When a free-standing (100) slab of nonpolar orthorhombic (Pbcn) Hf0.5Zr0.5O2 with 2 cation layers (indexing cell: 4.9 × 5.7 × 5.2 Å, cation order: alternating Hf/Zr planes, adsorbates: none) is calculated with r2SCAN+rVV10 (remark: not checked against measurements; the film left that phase as it relaxed, and what it became depends on the search), the average bond length d_avg of surface O coordinated to 2 metal atoms is 2.04 angstrom, the mean net Bader charge of surface O coordinated to 2 metal atoms is -1.31 e, the average bond length d_avg of surface O coordinated to 3 metal atoms is 2.05 angstrom and the mean net Bader charge of surface O coordinated to 3 metal atoms is -1.30 e.
We ran r2SCAN+rVV10 on a free-standing rhombohedral (R3) HfO2(111) slab with 8 cation layers (indexed using lattice constants 5.1 × 5.1 × 5.1 Å, uncoated, each face named for its polarity prior to relaxation) (remark: not checked against measurements; the film left that phase as it relaxed, and what it became depends on the search) and found that its average metal–oxygen bond distance for O bonded to 2 cations at the positively poled surface is 2.01 angstrom, its mean Bader charge qB of μ_2-O at the surface on the positive side of the polarization is -1.29 e, its average metal–oxygen bond distance for O bonded to 3 cations at the positively poled surface is 2.15 angstrom, its mean Bader charge qB of μ_3-O at the surface on the positive side of the polarization is -1.34 e, its average metal–oxygen bond distance for O bonded to 4 cations at the positively poled surface is 2.16 angstrom and its mean Bader charge qB of μ_4-O at the surface on the positive side of the polarization is -1.34 e.
When a free-standing (111) film of 5 cation layers cut from polar orthorhombic (Pca21) ZrO2 (polar axis c, at +1.5% biaxial strain, with 1 × (OH⁻ added on the positive face and H⁺ added on the negative face) per 47 Å² cell) is calculated with r2SCAN+rVV10 (remark: not checked against measurements), the average metal–oxygen bond distance for O bonded to 2 cations at the positively poled surface is 2.06 angstrom, the mean Bader charge qB of μ_2-O at the surface on the positive side of the polarization is -1.30 e, the average metal–oxygen bond distance for O bonded to 3 cations at the positively poled surface is 2.19 angstrom, the mean Bader charge qB of μ_3-O at the surface on the positive side of the polarization is -1.32 e, the average metal–oxygen bond distance for O bonded to 4 cations at the positively poled surface is 2.22 angstrom and the mean Bader charge qB of μ_4-O at the surface on the positive side of the polarization is -1.35 e.